Calculated properties

AgAs3SiSn (space group P1) | HSE06 | theoretical band gap: 0.2 eV
W3Al8 (space group C2/m), (100) surface, 4.5 Å film | HSE03 | theoretical band gap: 0.0 eV
Ti2Fe3Pt4 (space group C2/m), (001) surface, 15.3 Å film | HSE06 | theoretical band gap: 0.0 eV
AlCuPd2 (space group I4/mmm) | rev-vdW-DF2 | theoretical band gap: 0.0 eV
MnFeSi (space group P-62m), (10-10) surface, 10.9 Å film | HSE06 | theoretical band gap: 0.0 eV
Br6K2Ru (space group C2/m), (110) slab, slab thickness = 11.7 Å | vdW-DF | theoretical band gap: 0.0 eV
Al3MnRh2 (space group P4/mmm), (110) slab, slab thickness = 8.3 Å | HSEsol | theoretical band gap: 0.0 eV
β-uranium disilicide (space group P6/mmm), (11-20) slab, slab thickness = 4.0 Å | HSE06 | theoretical band gap: 0.0 eV
AgZn2GaS4, (100) film, about 11 Å thick ({110} on the underlying tetragonal axes) | r2SCAN | theoretical band gap: 1.8 eV
GeNb (space group P2_13), (001) slab, slab thickness = 12.7 Å | r2SCAN | theoretical band gap: 0.0 eV
HfMoPdTi (space group P4mm) | HSE06 | theoretical band gap: 0.0 eV
In4P4SZn (space group R3m), (11-20) slab, slab thickness = 8.2 Å | PBEsol+U | theoretical band gap: 1.3 eV